With r2SCAN-D4/SMD//B3LYP-D4, we obtain for Si–Si bond rupture in aqueous medium with HF as the etching species (silicon represented by the cluster SiH(SiH<sub>3</sub>)<sub>2</sub>–SiH<sub>3</sub>) (4 additional explicit water molecules, 1 M etchant, associative mechanism) (remark: this method missed its lab check) a Gibbs energy of the reactant complex relative to the separated reactants (25 °C) of 30.3 kJ/mol, a Gibbs energy of the first transition state relative to the separated reactants (Si-F forms and 2 H transfers, 25 °C) of 84.7 kJ/mol, a Gibbs energy of the intermediate relative to the separated reactants (adduct, 25 °C) of 81.5 kJ/mol, a Gibbs energy of the second transition state relative to the separated reactants (Si-Si breaks and H transfer, 25 °C) of 120.1 kJ/mol and a Gibbs energy of the product complex relative to the separated reactants (25 °C) of -21.3 kJ/mol.
Calculations on the aqueous cleavage of the Si-H bond of Si(OSiH3)2(SiH3)-H (a cluster model of silicon's native oxide) by F⁻ with NH4⁺ (3 further explicit waters, etchant at 1 mol/L, its parts already together, associative path) with LC-ωPBE-D3(BJ)/SMD//B3LYP-D4 (remark: this method missed its lab check) yield a Gibbs energy of the reactant complex relative to the separated reactants (25 °C) of 23.6 kJ/mol, a Gibbs energy of the first transition state relative to the separated reactants (Si-F forms, 25 °C) of 45.0 kJ/mol, a Gibbs energy of the intermediate relative to the separated reactants (adduct, 25 °C) of 29.0 kJ/mol, a Gibbs energy of the second transition state relative to the separated reactants (Si-N forms, Si-H breaks and H transfer, 25 °C) of 67.0 kJ/mol and a Gibbs energy of the product complex relative to the separated reactants (25 °C) of -57.4 kJ/mol.
Calculations on the rupture of the Si–N linkage of Si(NH<sub>2</sub>)F<sub>2</sub>-N(SiH<sub>3</sub>)<sub>2</sub>, a molecular model of silicon nitride, by HF together with H<sub>3</sub>PO<sub>4</sub> in aqueous medium (reactants plus 3 explicit H2O, preformed etchant complex conc. 1 M, associative mechanism) with ωB97M-V/SMD//B3LYP-D4 (remark: this method missed its lab check) yield a Gibbs energy of the reactant complex relative to the separated reactants (25 °C) of 27.4 kJ/mol, a Gibbs energy of the first intermediate relative to the separated reactants (adduct, 25 °C) of -31.6 kJ/mol, a Gibbs energy of the second transition state relative to the separated reactants (Si-O forms, 25 °C) of -5.1 kJ/mol, a Gibbs energy of the third intermediate relative to the separated reactants (adduct, 25 °C) of -69.9 kJ/mol, a Gibbs energy of the fourth transition state relative to the separated reactants (Si-N breaks, 25 °C) of -43.9 kJ/mol and a Gibbs energy of the product complex relative to the separated reactants (25 °C) of -68.1 kJ/mol.
With r2SCAN-D4/SMD//B3LYP-D4, we obtain for In-As cleavage by aqueous acetic acid in an In(OH)<sub>2</sub>(H<sub>2</sub>O)-AsH<sub>2</sub> cluster representing InAs (explicit solvation by 3 further H2O, 1 mol dm⁻³ etchant, mechanism in which the metal first coordinates the new ligand) (remark: this method missed its lab check; includes the metal's uptake of water; the metal may hold too few waters) a Gibbs energy of the reactant complex relative to the separated reactants (25 °C) of -31.2 kJ/mol, a Gibbs energy of the first transition state relative to the separated reactants (In-O forms, 25 °C) of -20.0 kJ/mol and a Gibbs energy of the third transition state relative to the separated reactants (In-As breaks, 25 °C) of 4.2 kJ/mol.
With ωB97M-V/C-PCM//B3LYP-D4, we obtain for the aqueous cleavage of the Si-C bond of Si(OH)3-CH3 (a cluster model of a low-k organosilicate) by HF2⁻ (no further explicit waters, etchant at 1 mol/L, associative path) (remark: this method missed its lab check; with so few waters the separated reactants lie too high, so the etchant seems too reactive) a Gibbs energy of the reactant complex relative to the separated reactants (25 °C) of -4.5 kJ/mol, a Gibbs energy of the first transition state relative to the separated reactants (Si-F forms, 25 °C) of 57.5 kJ/mol, a Gibbs energy of the intermediate relative to the separated reactants (adduct, 25 °C) of 29.0 kJ/mol, a Gibbs energy of the second transition state relative to the separated reactants (Si-C breaks and H transfer, 25 °C) of 141.4 kJ/mol and a Gibbs energy of the product complex relative to the separated reactants (25 °C) of -108.5 kJ/mol.
With LC-ωPBE-D3(BJ)/SMD//B3LYP-D4, we obtain for the HF-facilitated hydrolytic rupture of the boron–fluorine bond of [BF<sub>3</sub>-F]⁻ under aqueous conditions (direct mechanism with no adduct intermediate, 3 additional explicit waters, etchant concentration 1 mol/L) (remark: this method missed its lab check) a Gibbs energy of the reactant complex relative to the separated reactants (25 °C) of 31.6 kJ/mol, a Gibbs energy of the transition state relative to the separated reactants (B-O forms, B-F breaks and 3 H transfers, 25 °C) of 151.9 kJ/mol and a Gibbs energy of the product complex relative to the separated reactants (25 °C) of 49.1 kJ/mol.
With ωB97M-V/C-PCM//B3LYP-D4, we obtain for solution-phase oxidation of the Ge-Ge linkage of GeH(OH)<sub>2</sub>-GeH<sub>3</sub> (a molecular cluster representing germanium) by H<sub>2</sub>O<sub>2</sub> together with HF in water (3 extra explicit H2O, preassociated etchant at 1 mol/L, multistep oxidation) (remark: this method missed its lab check) a Gibbs energy of the reactant complex relative to the separated reactants (25 °C) of 18.8 kJ/mol, a Gibbs energy of the first transition state relative to the separated reactants (Ge-O forms and H transfer, 25 °C) of 116.2 kJ/mol, a Gibbs energy of the first intermediate relative to the separated reactants (adduct, 25 °C) of 49.1 kJ/mol, a Gibbs energy of the second transition state relative to the separated reactants (Ge-F forms, 25 °C) of 80.0 kJ/mol, a Gibbs energy of the second intermediate relative to the separated reactants (adduct, 25 °C) of 62.3 kJ/mol and a Gibbs energy of the third transition state relative to the separated reactants (Ge-O forms, Ge-Ge breaks, O-O breaks and 2 H transfers, 25 °C) of 101.1 kJ/mol.
With r2SCAN-D4/SMD//B3LYP-D4, we obtain for OH⁻-mediated Zr–O bond scission in the ZrO<sub>2</sub> model cluster Zr(OH)<sub>3</sub>-OZr(OH)<sub>3</sub> in water (3 extra explicit H2O, [etchant] = 1 M, hydrolysis pathway) (remark: this method missed its lab check; includes the metal's uptake of water; the metal may hold too few waters; forms with a further bridge, which can be much lower, were left out) a Gibbs energy of the reactant complex relative to the separated reactants (25 °C) of -108.4 kJ/mol and a Gibbs energy of the transition state relative to the separated reactants (Zr-O breaks, 25 °C) of -66.1 kJ/mol.